{"compound": "TaS2", "system": "nanosheet, cell parameters taken from HfS2", "method": "DFT-PBEsol", "mean nearest-neighbour distance [angstrom]": 2.514, "distance between the outermost atomic planes [angstrom]": 2.827, "mean distance d_avg of the 6 nearest atoms from the Ta site [angstrom]": 2.514}
{"compound": "Ta3WHfC5", "space_group": "Imm2", "system": "on the lattice of Ta3WVC5", "method": "DFT-PBEsol", "mean nearest-neighbour distance [angstrom]": 2.172, "mean distance d_avg of the 6 nearest atoms from the Hf site [angstrom]": 2.209}
{"compound": "SnO", "system": "nanosheet, biaxially strained in plane by +1.6%", "method": "DFT-PBEsol", "mean nearest-neighbour distance [angstrom]": 2.126, "distance between the outermost atomic planes [angstrom]": 2.651, "minimum distance from Sn to its nearest neighbors [angstrom]": 2.126, "longest center-to-vertex distance in the Sn coordination polyhedron [angstrom]": 2.168}
{"compound": "cubic Cd", "space_group": "#225", "method": "DFT-PBE", "remark": "doubtful", "mean nearest-neighbour distance [angstrom]": 3.174, "a [angstrom]": 4.488, "mean distance d_avg of the 12 nearest atoms from the Cd site [angstrom]": 3.174}
{"compound": "Mg2Cu2SiGeO8", "space_group": "Imm2", "system": "+3.6% biaxial strain in the (100) plane, other dimensions held", "method": "DFT-PBEsol", "mean nearest-neighbour distance [angstrom]": 1.839, "minimum distance from Si to its nearest neighbors [angstrom]": 1.688, "longest center-to-vertex distance in the Si coordination polyhedron [angstrom]": 1.701}
{"compound": "orthorhombic TaNbW2Mo2", "space_group": "#38", "system": "+2% uniaxial deformation along [010], cell otherwise fixed", "method": "DFT-PBEsol", "mean nearest-neighbour distance [angstrom]": 2.718, "minimum distance from Ta to its nearest neighbors [angstrom]": 2.777, "longest center-to-vertex distance in the Ta coordination polyhedron [angstrom]": 2.799}
{"compound": "ottemannite Sn2S3", "space_group": "Pnma", "system": "+1.5% shear strain between [010] and [001]", "method": "rev-vdW-DF2", "mean nearest-neighbour distance [angstrom]": 2.584, "minimum distance from S to its nearest neighbors [angstrom]": 2.524, "longest center-to-vertex distance in the S coordination polyhedron [angstrom]": 2.795}
{"compound": "HfTi2V2N5", "space_group": "Immm", "system": "+1.5% shear strain between [100] and [001]", "method": "DFT-PBEsol", "mean nearest-neighbour distance [angstrom]": 2.064, "minimum distance from N to its nearest neighbors [angstrom]": 2.037, "longest center-to-vertex distance in the N coordination polyhedron [angstrom]": 2.210}
{"compound": "BiSbI6", "system": "nanosheet, biaxially strained in plane by +0.8%", "method": "DFT-PBEsol", "mean nearest-neighbour distance [angstrom]": 3.025, "distance between the outermost atomic planes [angstrom]": 3.558, "minimum distance from I to its nearest neighbors [angstrom]": 3.017, "longest center-to-vertex distance in the I coordination polyhedron [angstrom]": 3.076}
{"compound": "B27 TiSi", "system": "-3% uniaxial deformation along [100], cell otherwise fixed", "method": "DFT (LDA)", "mean nearest-neighbour distance [angstrom]": 2.440, "minimum distance from Ti to its nearest neighbors [angstrom]": 2.511, "longest center-to-vertex distance in the Ti coordination polyhedron [angstrom]": 2.681}
{"compound": "orthorhombic Fe3Co", "space_group": "#65", "system": "+1.5% uniaxial deformation along [001], cell otherwise fixed", "method": "DFT (LDA)", "mean nearest-neighbour distance [angstrom]": 2.383, "minimum distance from Co to its nearest neighbors [angstrom]": 2.383, "longest center-to-vertex distance in the Co coordination polyhedron [angstrom]": 2.403}
{"compound": "rhombohedral InGaPSb", "space_group": "#160", "system": "cell parameters taken from InGaAsSb", "method": "DFT-PBEsol", "mean nearest-neighbour distance [angstrom]": 2.517, "mean distance d_avg of the 4 nearest atoms from the P site [angstrom]": 2.567}
{"compound": "Ti4Hf2CN", "space_group": "P-3m1", "system": "on the lattice of Ti4V2CN", "method": "DFT-r2SCAN", "mean nearest-neighbour distance [angstrom]": 2.257, "mean distance d_avg of the 12 nearest atoms from the Hf site [angstrom]": 2.912}
{"compound": "hexagonal ZrTi5", "space_group": "#187", "system": "+3% uniaxial deformation along [11-20], cell otherwise fixed", "method": "DFT-PBEsol", "mean nearest-neighbour distance [angstrom]": 2.847, "minimum distance from Ti to its nearest neighbors [angstrom]": 2.817, "longest center-to-vertex distance in the Ti coordination polyhedron [angstrom]": 3.100}
{"compound": "MoTe2", "system": "sheet", "method": "DFT-PBE", "mean nearest-neighbour distance [angstrom]": 2.736, "distance between the outermost atomic planes [angstrom]": 3.619, "a [angstrom]": 3.554, "mean distance d_avg of the 6 nearest atoms from the Mo site [angstrom]": 2.736}
{"compound": "GaAlSb2", "space_group": "R3m", "system": "-3% biaxial strain in the (0001) plane, other dimensions held", "method": "DFT (LDA)", "mean nearest-neighbour distance [angstrom]": 2.572, "minimum distance from Al to its nearest neighbors [angstrom]": 2.576, "longest center-to-vertex distance in the Al coordination polyhedron [angstrom]": 2.608}